First-principles data

We ran HSE06 on r2SCAN geometries on an O atom (bonded to 3 Ga; 2.17 Å from the defect) at interstitial H (charge +1; as a hydroxyl; nearest metals Ga at 2.4 Å, Ga at 2.5 Å, Ga at 3.0 Å, Ga at 3.1 Å and Ga at 3.2 Å) in Ga2O3 in the amorphous state (remark: such values missed their lab check; a learned potential made the glass; the sign means little, as η is near 1) and found that its ¹⁷O C_Q is -4.81 MHz. When the aqueous cleavage of the Si-O bond of Si(OH)F2-OSiH3 (a cluster model of SiO2) by F⁻ (4 further explicit waters, etchant at 1 mol/L, associative path) is calculated with PBE0-D3(BJ)/SMD//B3LYP-D4 (remark: this method missed its lab check), the overall free-energy barrier ΔG‡ (25 °C, largest climb from the reactants or any earlier minimum) is 61.3 kJ mol⁻¹ and the log10 of the reaction rate per bond in 1/s from the Eyring equation at 25 °C with 1 M etchant is 2.1. We ran r2SCAN+rVV10 on the ligand transfer F* + SiI(CH3)3 → I* + SiF(CH3)3, which hands I to the added Al atom (originally bonded to 5 F) on α-AlF3(01-12) with a single AlF3 ad-unit (cell area 1.92 nm²) (remark: this method missed its lab check on barriers; a higher saddle may lie on the way; a lower path may exist; the barrier may be largely the molecule's release from another site) and found that its energy barrier from the adsorbed state is 1.78 eV, its energy of the TS referenced to the separated reactants is 0.76 eV and its transition-state energy relative to the adsorbed products is 1.45 eV. When a C_O center in wurtzite ZnO (M_tot = 2 μ_B at q = 0, M_tot = 1 μ_B at q = -1) is calculated with HSE06 hybrid DFT (remark: such barriers missed their lab check, and real ones can be far lower), the classical thermal barrier for electron capture from the 1D configuration-coordinate model, starting charge state 0 is 0.05 eV, the E_b (Marcus), electron capture, q = 0 is 0.05 eV and the non-radiative hole-capture barrier by Marcus theory, starting from charge state -1 is 0.75 eV. When La on Zr's site next to P on Si's site in ZrSiO4 in I41/amd (in its lowest form at each charge) is calculated with r2SCAN meta-GGA (remark: its two charges lie on unlike sites or axes; not checked against measurements), the (0/2-) CTL above the VBM is 4.98 eV, the shift per unit pressure of the (0/-2) defect level measured from the valence band edge, E_T − E_V is 23 meV/GPa and the d(E_C − E_T)/dp, 0/-2 level is 5 meV/GPa. We ran transition-state theory on r2SCAN+rVV10 on the reaction B-O + CH3OH → B-OCH3 + H-O of one molecule with one B-O bond in BPSG with an atomic ratio B:P:Si = 3:2:14 (modeled as Si28B6P4O75) (one typical scissile bond of 1.35 Å, first coordination shell of the attacked B: 3 O, of the leaving O: 1 B and 1 Si subtending 149°) (remark: not checked against measurements; the glass is a bond-switching model; the attacked bond doesn't fully break; no tunnelling or back reaction) and found that its log10 prefactor (s⁻¹, incl. ZPE term, 25 °C) is 15.1, its common logarithm of the rate constant in s⁻¹ at T = 400 °C, given a molecule neighboring the bond is 4.6, its log10 prefactor (s⁻¹, incl. ZPE term, 400 °C) is 14.0, its common logarithm of the rate constant in s⁻¹ at T = 900 °C, given a molecule neighboring the bond is 8.3 and its log10 prefactor (s⁻¹, incl. ZPE term, 900 °C) is 13.7. When an In atom (with a share of the trapped electrons; neighbours O at 2.11, 2.15, 2.17 and 2.23 Å; nearest metal In at 2.93 Å; 2.76 Å from the defect) at interstitial H (charge -1; as a hydroxyl; nearest metals In at 2.5 Å, In at 2.7 Å, In at 2.8 Å, Ga at 2.8 Å and Ga at 2.9 Å) in amorphous oxide with a metal composition of In:Ga:Zn = 10:1:1 is calculated with r2SCAN meta-GGA (remark: not checked against measurements; a learned potential made the glass; it may ionize in a larger cell; metals trap two of the electrons, and in HSE06 such forms are almost never as stable as charge +1; without the cell's charged background, about 0.2 eV higher per unit of positive charge; with the core hole its sign may differ), the initial-state In 1s core-level binding energy shift relative to the In average in the defect-free film is 0.34 eV and the defect-induced initial-state shift in the In 1s binding energy of the same atom is 0.28 eV. We ran RPBE on a single Pt adatom on Ti(0001) with both in-plane lattice constants reduced by 3% (remark: the same calculation in r2SCAN+rVV10 missed its lab check on metal adatoms; probably depends on the cell's size; the clean slab's structure differs between functionals) and found that its E_b of the adatom relative to the free atom (negative = bound) is -6.577 eV.